Calculated properties

- Ga diffusion along the Rh(111)/Ti-terminated TiN(111) coincidence interface, near-coincidence 16:13 cell, rotated through 13.9°, TiN layer under -0.4% and -0.4% in-plane strain: RPBE (remark: the same calculation in r2SCAN missed its lab check; an idealized interface) energy of the substitutional Ga above the most stable state of Ga there 0.00 eV